First-principles data

InGaS₂ (No. 187), P = 2 GPa
functional: PBEsol+D3
computed band gap Eg: 1.07 eV

ReAl6 (Cmcm), +2.4% uniaxial strain along [100]
functional: PBE
near-Fermi-level density of states (DOS, window half-width ≈ 0.4 eV): 0.245 states/eV per atom